The reaction Ge-H* + MoCl5 → Ge-Cl* + MoHCl4 on germanium (100) surface, 2×1 dimer reconstruction, with one hydrogen atom on each dimer atom (1.28 nm² cell) was studied in HSE06-D3(BJ)//r2SCAN+rVV10 (remark: r2SCAN+rVV10 missed its lab check on barriers; a lower path may exist), where its transition-state energy (relative to the separated reactants) equals -0.55 eV.

Within transition-state theory on r2SCAN+rVV10, the reaction O-H* + HfCp(NMe2)3 → O-Hf(C5H5)(NMe2)2* + HNMe2 (HfCp(NMe2)3 = (cyclopentadienyl)tris(dimethylamido)hafnium) on a-InGaZnO4 (6.9 OH/nm²) (1.16 nm² cell, gas at 10 Pa) (remark: this method missed its lab check on sticking probabilities; a lower path may exist; one patch of a glass that a learned potential made; the slab has a lower form; with estimated vibrations) is found to have a log10 of the net rate per site in s⁻¹, ignoring competing reactions (150 °C) of 0.5, a log10 of the net rate per site in s⁻¹, ignoring competing reactions (250 °C) of 2.8, a log10 of the net rate per site in s⁻¹, ignoring competing reactions (350 °C) of 3.9 and a log10 of the net rate per site in s⁻¹, ignoring competing reactions (450 °C) of 3.5.

The reaction [C5H4N]H* + MoO2Cl2 → [C5H4N]MoO2Cl* + HCl at a full inhibitor layer of pyridine (bound by pyridine → C5H4N* + H*; 2.0 per nm²) on Mo native oxide, modeled as a-MoO3 with 4.1 OH/nm² (1.46 nm² cell, gas at 10 Pa) was studied in transition-state theory on HSE06-D3(BJ)//r2SCAN+rVV10 (remark: not checked against measurements; a structure isn't fully relaxed; from a constrained structure, not a true saddle; its electronic state is in doubt; one patch of a glass that a learned potential made; with estimated vibrations), where its log10 of the net rate per site in s⁻¹, ignoring competing reactions (250 °C) equals 0.8, its log10 of the net rate per site in s⁻¹, ignoring competing reactions (400 °C) equals 1.1 and its log10 of the net rate per site in s⁻¹, ignoring competing reactions (550 °C) equals 0.9.

The reaction Ru(tmm)(CO)3 → Ru(tmm)(CO)2* + CO* (Ru(tmm)(CO)3 = tricarbonyl(trimethylenemethane)ruthenium) at a full inhibitor layer of bis(dimethylamino)dimethylsilane (bound by SiMe2(NMe2)2 → SiC6H17N2* + ½ H2; 2.0 per nm²) on clean Mo(110) surface (1.54 nm² cell, gas at 10 Pa) was studied in transition-state theory on optB88-vdW//r2SCAN+rVV10 (remark: not checked against measurements; from a constrained structure, not a true saddle; the inhibitors move aside, over an unknown barrier; the rate leaves out the wait in a deeper state, so may be far too fast; the top may be a constrained point on the way into the layer; with estimated vibrations), where its log10 of the rate constant of the reaction from the adsorbed state in s⁻¹ (250 °C) equals 11.2.